DFT results

NbW2Mo (No. 225) / r2SCAN meta-GGA / mean density of states in a window of roughly ±0.4 eV centred on E_F: 0.414 states/eV per atom
KRuO3 (No. 166) / r²SCAN-L / mean density of states in a window of roughly ±0.4 eV centred on E_F: 0.378 states/eV per atom